Simulation summary

crystal  symmetry  theory  result
ScInGeBr6  P312  r2SCAN+rVV10  Br-site Vzz -15.5 ×10²¹ V/m²; Br-site field-gradient asymmetry parameter 0.31; size of the Br NMR quadrupolar coupling CQ 116 MHz; highest-frequency Br NQR line 58.7 MHz
RuIrSi2  Cm  r²SCAN  ΔEf -0.6 eV/atom
Na2PbGeCl6  R3  r2SCAN shifted to the HSE06 gap + SOC  direct-transition absorption onset at α = 1 × 10⁴ cm⁻¹ 3.59 eV; calculated offset of the absorption onset above the band gap 0.04 eV; direct-transition absorption onset at α = 10 × 10⁴ cm⁻¹ 4.00 eV; direct absorption coefficient at 589 nm 0.00 per μm; ideal solar cell efficiency η (thickness L = 0.5 μm, direct absorption) 0.8 %
NbAs  P63/mmc  r²SCAN  elastic tensor component C11 202 GPa; elastic tensor component C12 121 GPa; elastic tensor component C13 142 GPa; elastic tensor component C33 335 GPa; elastic tensor component C44 188 GPa
PrNi2Si2  I4/mmm  r²SCAN  average Pr Bader charge 1.56 e; average Ni Bader charge -0.53 e; average Si Bader charge -0.25 e
K2MgMnF6  P4/mmm  r2SCAN+U  ΔEf -3.3 eV/atom
Y2NpPuO8  Pmmm  r²SCAN  saturation magnetisation μ_0M_s 0.39 T
cesium uranyl nitrate (CsUO2(NO3)3)  R-3c  r²SCAN  Cs-site Vzz -7.22 ×10²¹ V/m²; Cs-site field-gradient asymmetry parameter 0.00; size of the Cs NMR quadrupolar coupling CQ 0.599 MHz; highest-frequency Cs NQR line 0.128 MHz; U-site Vzz 106 ×10²¹ V/m²; U-site field-gradient asymmetry parameter 0.00
LaCoSeO6  P312  r2SCAN+U  elastic tensor component C11 294 GPa; elastic tensor component C12 135 GPa; elastic tensor component C13 105 GPa; elastic tensor component C33 238 GPa; elastic tensor component C44 63.5 GPa; elastic tensor component C15 -30.5 GPa
Ni2Sn2Sb  P21/m  r²SCAN  reflectance at a wavelength of 450 nm 57 %; reflectance at a wavelength of 550 nm 61 %; reflectance at a wavelength of 633 nm 66 %; reflectance at a wavelength of 650 nm 66 %
Li3CeU2Se6  C2/m  r²SCAN  E_hull 16 meV atom⁻¹; energy of cohesion 4.59 eV/atom; theoretical density 6.17 g/cm^3
Ca2Ni4GeP3  P-4m2  r²SCAN  number of 3p electrons per phosphorus atom in filled states 4.1; P 3p-band center vs. EF (occupied states) -4.33 eV
La3Pd2Si2N3  I4/mmm  r²SCAN  plasma energy ħω_p 3.68 eV; √⟨v_F²⟩ 4.74 ×10⁵ m/s; product of resistivity and mean free path 18.2 ×10⁻¹⁶ Ω m²; lowest Drude plasma frequency 2.39 eV; largest principal plasma frequency 4.18 eV; resistivity–mean free path product along the best axis 14.2 ×10⁻¹⁶ Ω m²
La8PTe4S3  R-3m  r2SCAN+rVV10  unscreened Drude plasma energy 2.40 eV; minimum unscreened plasma energy over polarizations 1.54 eV; lowest-energy plasmon 1.93 eV; energy width of the transparent range above the plasmon 0.00 eV; absorptance averaged over the solar spectrum in the opaque limit 54 %; visible light transmittance of a 10 nm film 74 %
Sc2PdCuAl4  Amm2  r²SCAN  elastic tensor component C44 61.7 GPa; elastic tensor component C55 74.2 GPa; elastic tensor component C66 106 GPa
Li3RaSb2  C2/m  r2SCAN+rVV10  electron band mass 0.50 m_0
LaMgPd2  Pmmn  r²SCAN  elastic tensor component C44 4.8 GPa; elastic tensor component C55 28.3 GPa; elastic tensor component C66 24.7 GPa
Hf2RhGa2  P4/mbm  r²SCAN  atomic volume 17 A^3/atom
Na3TlCl6  C2  r2SCAN+rVV10  number of 6s electrons per thallium atom in filled states 1.0; band center ε_6s − E_VBM of occupied Tl states -5.24 eV; number of 6p electrons per thallium atom in filled states 1.3; number of 3p electrons per chlorine atom in filled states 5.6; band center ε_3p − E_VBM of occupied Cl states -0.93 eV
Rh5Zn3  Cmmm  r²SCAN  ε″ (interband, 0.5 eV) 129; ε″ (interband, 0.75 eV) 81; ε″ (interband, 1 eV) 56; ε″ (interband, 1.25 eV) 50; ε″ (interband, 1.5 eV) 42; ε″ (interband, 2 eV) 26
LaAuAs  Cm  r²SCAN  total DOS at the Fermi energy calculated with SOC 0.46 per eV per atom
Ni2MnAl  I4/mmm  r²SCAN  number of 3d electrons per nickel atom in filled states 8.9; Ni 3d-band center vs. EF (occupied states) -2.62 eV; number of 3d electrons per manganese atom in filled states 5.6; Mn 3d-band center vs. EF (occupied states) -3.06 eV; number of 3p electrons per aluminum atom in filled states 2.8; Al 3p-band center vs. EF (occupied states) -4.01 eV
Ca2Ag7Al12  P-6  r²SCAN  atomic volume 18 A^3/atom
NiInGaO4  Imma  r2SCAN+U  E_hull 43 meV atom⁻¹; theoretical density 6.50 g/cm^3